Calculated properties

* LaY2TaO7 (Cmcm): HSE06@PBE calculated bandgap 5.6 eV
* NbWB$_2$ (Amm2, #38), (010) facet, 4.8-Å-thick slab: DFT (PBE) DOS within ~0.2 eV of E$_F$ 0.740 states/eV per atom